When the gas-phase dissociative electron attachment e⁻ + SeMe(NHtBu) → Se(NHtBu)⁻ + CH3 is calculated with r2SCAN-D4//ωB97X-D3(BJ) (remark: not checked against measurements), the thermochemical threshold Eth(0 K) is 0.74 eV. When zirconium(III) nitride [Fm3̄m] (sheared along [11̄0] on (110), cell otherwise free to relax) is calculated with r2SCAN, the strain normal to the shear plane at 1.4% shear strain is 0.0 %, the strain normal to the shear plane at 3.5% shear strain is 0.2 %, the strain normal to the shear plane at 7% shear strain is 0.8 % and the strain normal to the shear plane at 10.5% shear strain is 1.7 %. When a C atom (bonded to 3 H and N; one of 2 alike) of intact adsorbed SiMe3(NMe2) on clean GaN(101̄0) (at a coverage of 1.01/nm²) is calculated with PBEsol ΔSCF on r2SCAN+rVV10 geometries (remark: not checked against measurements; at best metastable, as a reacted form is lower), the C 1s CLS (reference: C bonded to 3 H and 1 N in gaseous TMSDMA) is -0.27 eV. We ran r2SCAN+rVV10 + harmonic transition-state theory on rescaled rev-vdW-DF2 geometries and vibrations on O in-diffusion at Si-terminated tetragonal WSi₂(112) (4 O adatoms per cell (4.8 per nm²), the least tightly bound one going from its lowest-energy absorbed state up to 2.15 Å deep to the lowest-energy one 2.15–4.3 Å deep, the rest staying on the surface) (remark: not checked against measurements; a lower route may have been missed) and found that its decadic logarithm of the 200 °C rate coefficient in s⁻¹ is -16.4, its decadic logarithm of the 300 °C rate coefficient in s⁻¹ is -11.2 and its decadic logarithm of the 400 °C rate coefficient in s⁻¹ is -7.6. We ran r2SCAN on F off-centre on a vacant Ru site in RuAl [Pm-3m] (CsCl type structure, 108-site supercell) and found that its intermediate principal value of the double-force tensor is 3.8 eV and its greatest principal value of the double-force tensor is 4.8 eV. When the Al(Hf)-N(O) complex in hafnium zirconate [Pc] (polar orthorhombic phase, Hf and Zr in alternate (001) planes, charge -1, spin 1/2, on the O site with 2 Hf and 1 Zr at a mean 2.11 Å, about C1 symmetry, nucleus: Al with 5 O at 1.91 to 2.06 Å and 1 N at 1.97 Å, part of the defect, 1.97 Å from the atom with the most spin) is calculated with PBEsol on HSE06 geometries (remark: this charge is never the stable one), the ²⁷Al CQ is -5.78 MHz and the N↑ − N↓ in the atom's Voronoi cell is -0.003 electrons. When an ordered monolayer of the thiol C6HF5S (R-SH → RS* + H*, R = pentafluorophenyl, H* on a surface anion) on clean monoclinic WO₃(001) (molecular coverage 3.69 nm⁻², 2 per periodic cell) is calculated with rev-vdW-DF2 (remark: protons moved, so the layer isn't quite the equation's product), the average number of bonds formed with the substrate is 1 per molecule and the mean bond length between adsorbate S and surface W is 3.04 Å. We ran a mean-field microkinetic model on RPBE//rev-vdW-DF2 (worse than guessing on published processes) on MoOCl₄/Si₂Cl₆/H₂ thermal ALD of MoSi₂ on Mo/Si-terminated tetragonal MoSi₂(110) (doses: 10 Pa for 2 s then 100 Pa for 10 s then 100 Pa for 10 s, with 5 s purges) (remark: this model missed its lab check; some by-products' volatility is assumed; no growth of MoSi2; that may be false, as this functional puts deposition too far uphill; the amount may depend on the film's assumed reach) and found that its net growth per cycle (GPC) of Mo at 200 °C is 0.00 atoms/nm² and its net growth per cycle (GPC) of Si at 200 °C is 0.00 atoms/nm². When the reaction Cu(CO)* + Br* → Cu vacancy + CuBr(CO)(g) at a top Cu atom (originally bonded to 3 Br) on CuBr(110) facet (1.78 nm^2 surface supercell) is calculated with rev-vdW-DF2//r2SCAN+rVV10 (remark: not checked against measurements; the whole slab distorted, so it may not be the real surface), the etch product desorption energy is 1.36 eV. When an O atom (bonded to 2 Si at 1.61 to 1.62 Å with an angle of 136°; 3.6 Å from the defect's centre; 0.3 Å into the Si from the interface) at B on Si's site with added H (charge 0; 3.5 Å into the Si from the interface) in a stack of SiO₂ on (001) silicon is calculated with r2SCAN ΔSCF on HSE06 geometries (remark: atoms' shifts narrowly missed their lab check; one small model of the interface; includes this model's interface dipole), the O 1s core-level shift with respect to the mean binding energy in the interior of a-SiO₂ without the defect is -0.91 eV. We ran r2SCAN on an H atom (neighbours Ga at 1.63 Å (which has 5 O), Ga at 1.65 Å (4 O); nearest O at 2.40 and 2.43 Å) at an O vacancy holding one H (charge 0; as H on metal; the missing O was bonded to 3 Ga; nearest metals Ga at 1.5 Å, Ga at 2.0 Å, Ga at 3.0 Å, Ga at 3.2 Å and Ga at 3.3 Å) in glassy Ga₂O₃ (remark: not checked against measurements; a learned potential made the glass; this form is never the stable one in HSE06) and found that its ¹H a_iso is 2.1 MHz, its principal value of A(¹H) with the smallest magnitude is 1.1 MHz, its principal ¹H hyperfine coupling constant of intermediate magnitude is 1.4 MHz and its principal ¹H hyperfine coupling constant of greatest magnitude is 3.7 MHz. When the In(Hf)-V(O) complex in monoclinic hafnium(IV) oxide (charge -3, on the O site with 3 Hf at 2.04 to 2.14 Å, atom: In with 4 O at 2.14 to 2.77 Å, part of the defect) is calculated with PBEsol ΔSCF on r2SCAN geometries (remark: such values missed their lab check, which had only other elements), the ΔEB(In 3d) relative to In_Hf (q = -1) is -0.93 eV.